DFT results

| formula | symmetry | case | functional | remark | result |
|---|---|---|---|---|---|
| otherwise hydrogen-covered (110) surface of silicon | - | reaction SiH2CH3* + H* → SiH2* + CH4(g) (elimination from an adsorbed fragment; the group's CH3 leaves with the other site's H) at two bonded surface atoms (Si-SiH2CH3 and Si-H), 1.25 nm² supercell | RPBE//r2SCAN+rVV10 | not checked against measurements; the path's product lies well above the lowest | reverse barrier (from the adsorbed products) 0.84 eV |
| amorphous multicomponent oxide with In, Ga and Zn cations in a mole ratio of 2:2:1 | - | O atom (bonded to 2 In and 1 Ga; 3.31 Å from the defect) at interstitial H (charge -1; as H on metal; nearest metals Zn at 1.6 Å, In at 2.3 Å, In at 2.6 Å, Ga at 3.4 Å and In at 3.6 Å) | LAK on r2SCAN geometries | such values missed their lab check; a learned potential made the glass; usually not the lowest form at this charge | quadrupole coupling C_Q of ¹⁷O 4.22 MHz |
| amorphous SiO2 with 4.1 OH per nm² | - | pentakis(dimethylamido)tantalum adsorbed on a full inhibitor layer of (dimethylamino)trimethylsilane (bound by SiMe3(NMe2) + H* → SiC3H9* + C2H7N; 2.8 per nm²), less one molecule per cell,, 1.45 nm² cell, gas at 10 Pa | transition-state theory on ωB97M-V//r2SCAN+rVV10 | not checked against measurements; one patch of a glass that a learned potential made; the slab has a lower form; with estimated vibrations | log10 of the equilibrium fractional coverage by the intact molecule, ignoring reactions (250 °C) -8.8 |
| wurtzite CdS | P63mc | Mg on Cd's site | DD-RSH-CAM | - | distance from the Mg atom to its nearest neighbour, S (charge +2) 2.34 Å; displacement of the Mg atom from the lattice site (charge +2) 0.44 Å; distance from the Mg atom to its nearest neighbour, S (charge 0) 2.44 Å; displacement of the Mg atom from the lattice site (charge 0) 0.01 Å |
| CH3NCH2CH adsorbed on the Ni/Si termination of NiSi(111) | - | - | rev-vdW-DF2 | - | shortest bond from adsorbate C to surface Si 1.93 Å; shortest bond from adsorbate N to surface Si 1.73 Å; C-C bond length within the adsorbate 1.53 Å; C-N bond length within the adsorbate 1.46 Å |
| the gas-phase dissociative ionization e⁻ + PH2Br → PH2⁺ + Br + 2 e⁻ | - | - | ωB97M-V//ωB97X-D3(BJ) | not checked against measurements | thermochemical threshold energy at 0 K 12.39 eV |
| amorphous InGaZnO4 (a-InGaZnO4) | - | Zn atom (bonded to 4 O; 2.26 Å from the defect) at interstitial H (charge -1; as a hydroxyl; nearest metals Zn at 2.2 Å, Zn at 2.3 Å, Ga at 2.4 Å, In at 2.7 Å and In at 3.0 Å) | LAK on r2SCAN geometries | such values missed their lab check; a learned potential made the glass; it may ionize in a larger cell; metals trap two of the electrons, and in HSE06 such forms are almost never as stable as charge +1; includes a lasting rearrangement of the glass | quadrupole coupling C_Q of ⁶⁷Zn 20.7 MHz |
| cyclo[CH(CH2CH3)CH2CH2CH2CH2]* on Si-terminated IrSi(011) (lattice axes b < a < c) | - | - | RPBE//rev-vdW-DF2 | the same calculation in rev-vdW-DF2 missed its lab check | adsorption energy (negative if bound) 0.38 eV; formation energy (against CH4(g) and H2(g)) 6.05 eV |
| clean cobalt (0001) surface | - | ordered monolayer of the amine C18H39N (R-NH2 → RNH2*, R = octadecyl), coverage 3.81 molecules nm⁻², 1 per surface cell | BEEF-vdW on rev-vdW-DF2 geometries | this kind of calculation missed its lab check; such changes were mostly too negative | change in work function on coating -2.51 eV |
| the gas-phase dissociative ionization e⁻ + GaH2(OMe) → GaH2⁺ + OCH3 + 2 e⁻ | - | - | CCSD(T)//ωB97X-D3(BJ) | not checked against measurements | thermochemical threshold energy at 0 K 11.13 eV |
| bare wurtzite ZnO(10-10) | - | ordered monolayer of the phosphonic acid C7H9O3P (R-PO(OH)2 → RPO3H* + H*, R = benzyl, H* on a surface anion), coverage 2.98 molecules nm⁻², 1 per surface cell | BEEF-vdW on rev-vdW-DF2 geometries | not checked against measurements | reaction energy per molecule (from the uncoated surface and the gas, negative if favourable) -3.22 eV |
| amorphous Al2O3 with 7.2 OH per nm² | - | reaction C6H5S* + H2 → PhSH + H* at a full inhibitor layer of benzenethiol (bound by PhSH + OH* → C6H5S* + H2O; 2.7 per nm²), 1.11 nm² cell | rev-vdW-DF2//r2SCAN+rVV10 | r2SCAN+rVV10 missed its lab check on layers' densities and losses; one patch of a glass that a learned potential made; the reference surface relaxed to a lower form; the slab has a lower form | reaction energy (from the separated reactants to the adsorbed products) 0.81 eV; reaction energy (from the separated reactants to the separated products) 1.68 eV; desorption energy of the gaseous product 0.86 eV |